First-principles data

Compound, Space group, System, Functional, Remark, Result
LiRhIn2, Fm-3m, r2SCAN structure, r2SCAN + Boltzmann transport with a constant mean free path, this method missed its lab check, "295 K Hall concentration (unsigned, from the mean Hall coefficient) 8.01 ×10²² cm⁻³; Hall mobility at 295 K divided by the mean free path in nm 0.822 cm2/V·s"
H⁻ production by DEA to gas-phase HCNH with HNC as the neutral fragment, -, parent molecule: iminomethyl radical, B2GP-PLYP-D3(BJ)//ωB97X-D3(BJ), not checked against measurements, thermodynamic energy threshold E_thr at 0 K 0.85 eV